According to HSE06-D3(BJ)//r²SCAN+rVV10 with a ωB97M-V cluster correction, the reaction NH3(g) → NH2* + H* (dissociative adsorption) at the two atoms of one dimer (bare Si and bare Si) on Cl-terminated Si(001)-2×1 (except at the reaction site) (2.36 nm² cell) (remark: not checked against measurements) has an adsorption energy before reaction (negative if bound) of -2.03 eV and a reaction energy (from the separated reactants to the product) of -2.68 eV.
At the r²SCAN+rVV10 level, the reaction O-H* + Sn(NMe2)4 → O-Sn(NMe2)3* + HNMe2 (first ligand exchange) on α-cristobalite SiO2(101) with 4.9 single silanols per nm² (1.63 nm² cell) (remark: not checked against measurements) shows an adsorption energy before reaction (negative if bound) of -1.42 eV, a reaction energy (from the separated reactants to the separated products) of -1.48 eV, a reaction energy (from the separated reactants to the adsorbed products, before desorption) of -2.15 eV and a desorption energy of the gaseous product of 0.67 eV.